DFT results

[r2SCAN meta-GGA] CaSi2 (R-3m), Cl_i–V_Si complex, V_Si on 6c, nearest neighbor of the site Si at 2.38 Å (remark: not checked against measurements): formation energy relative to that of Cl's most stable site (extreme Ca-rich limit, where a native defect costs no energy) = 0.00 eV, formation energy relative to that of Cl's most stable site (extreme Si-rich limit, where a native defect costs no energy) = 1.42 eV, formation energy relative to that of Cl's most stable site (chemical potentials midway between their two extremes) = 0.00 eV